DFT results

Formula & Space group & Case & Functional & Remark & Result \\
\hline
LiMgIn & P3m1 & - & DFT-r2SCAN & - & volume 21 Å³ per atom \\
CaAg₆Al₆ & Immm & - & DFT-r2SCAN & - & ρ(300 K) for 8 nm × 8 nm wire (r2SCAN, SOC-corrected where applicable) 30.2 uOhm cm; τ_Drude (300 K, r2SCAN, SOC-corrected where applicable) 15.7 fs; phonon-limited resistivity at 77 K from the Ziman formula (r2SCAN, including any spin-orbit correction) 2.29 uOhm cm; plasma energy ħω_p calculated with r2SCAN, including any SOC shift 4.71 eV; phonon-limited temperature coefficient of resistivity α (300 K) 0.367 % per K; resistivity anisotropy ρ_max/ρ_min (r2SCAN, with any spin-orbit correction) 1.14 \\
Zr₅CoIn₃ & P6₃/mcm & - & r2SCAN, with independent particles & - & k_film(193 nm) 2.23; film n at 193 nm 1.92; layer thickness d (OD = 3, λ = 193 nm) 48 nm \\
rhombohedral Lu₆UO₁₂ & - & - & DD-RSH-CAM with spin-orbit coupling & - & calculated E_gap 5.0 eV \\
CuAl₃As₂Se₂ & P4̄m2 & - & DD-RSH-CAM with spin-orbit coupling & - & calculated E_gap 2.4 eV \\
La₂SnTe & C2/c & temperature: 300, mass of: La, mass: 60.0 & Boltzmann equation in the hybrid HSE06, with La's mass set to 60 & without scattering by electrons; metallic, and in good metals electrons carry most of the heat; the lattice part leaves out scattering by electrons, so may be too high & average lattice thermal conductivity at 300 K from the Boltzmann transport equation (HSE06, mass of one element changed) 11.38 W/m-K; phonon thermal conductivity κph in the best heat-conducting direction at 300 K from HSE06 Boltzmann transport, with the mass of one atomic species altered 11.53 W/m-K; phonon thermal conductivity κph in the lowest-κ direction at 300 K, from the Boltzmann equation with the HSE06 hybrid functional and a modified mass for one element 11.17 W/m-K; κL,max/κL,min at 300 K (HSE06 phonon BTE, mass of one element altered) 1.03; average isotopically pure lattice thermal conductivity at 300 K (BTE, HSE06, atomic mass of one element changed) 11.86 W/m-K; HSE06 phonon BTE thermal conductivity in the a direction at 300 K with a modified mass for one atomic species 11.53 W/m-K \\
K₃LiP₂O₇ & C222₁ & - & r2SCAN+rVV10 & - & incompressibility 47 GPa \\
La₅SbTe₄(0 0 1) slab & I4/m & - & r2SCAN+rVV10 & - & electron work function 2.9 eV \\
Mo₂Be(1 0 0) slab & I4/mcm & - & DFT-r2SCAN & - & γ_surf 3.1 J m-2 \\
Ti₃Mo₃B₄ & Amm2 & - & DFT-r2SCAN & - & inverse absorption coefficient α⁻¹ at 30.4 nm from time-dependent density functional theory 7.5 nm; inverse absorption coefficient α⁻¹ at 58.4 nm from time-dependent density functional theory 7.5 nm; TD-DFT reflectivity R at λ = 30.4 nm 2.48 %; TD-DFT reflectivity R at λ = 58.4 nm 33.6 % \\
Sc4CoRu & I422 & - & DFT-r2SCAN & - & ΔHf -0.3 eV atom⁻¹ \\
MgGaTi(PO₄)₃ & R3c & temperature: 300 & Boltzmann equation in PET-MAD, on a structure that the potential relaxed and DFT didn't & - & average κL at 300 K (MLIP, BTE) 3.05 W/m-K; lattice thermal conductivity (LTC) along the highest-LTC direction, MLFF-based BTE, 300 K 3.16 W/m-K; lowest principal lattice thermal conductivity (LTC) at 300 K from a phonon BTE calculation with a machine learning potential (MLP) 2.82 W/m-K; anisotropy factor κ_lat(max)/κ_lat(min) at T = 300 K from the BTE with MLIP force constants 1.12; MLIP-BTE average κ_lat at 300 K with no isotope scattering 3.05 W/m-K; MLIP-BTE average phonon linewidth normalized by frequency at 300 K 2.80 % \\
Mn₃NiP₂ & P6̄2m & - & DFT-r2SCAN & - & ΔHf -0.6 eV atom⁻¹ \\
Sn4TeS3 & Pm & - & DFT-HSE06 & - & calculated smallest direct band-gap energy Eg,dir 1.11 eV \\
HfAsTe & Immm & temperature: 300, mass of: As, mass: 150.0 & Boltzmann equation in r2SCAN, with As's mass set to 150 & without scattering by electrons; metallic, and in good metals electrons carry most of the heat; the lattice part leaves out scattering by electrons, so may be too high & orientation-averaged phonon thermal conductivity at 300 K from the Boltzmann transport equation using r²SCAN and a modified mass for one element 12.07 W/m-K; largest principal value of the r2SCAN BTE lattice thermal conductivity tensor at 300 K with the mass of one element artificially altered 14.26 W/m-K; r2SCAN BTE phonon thermal conductivity κph in the direction of poorest heat conduction at 300 K, with one element assigned a different mass 9.59 W/m-K; κL,max/κL,min at 300 K (r²SCAN, BTE, mass of one element modified) 1.49; mean phonon thermal conductivity of the isotopically pure crystal at 300 K from the Boltzmann transport equation in r2SCAN, with the mass of one element altered 12.61 W/m-K; κL along a at 300 K (BTE, r2SCAN, one element's mass modified) 14.26 W/m-K \\
AlS & R3m & temperature: 300 & HSE06+D3 & - & lattice thermal conductivity along the c axis at 300 K (BTE, HSE06) 4.29 W/m-K \\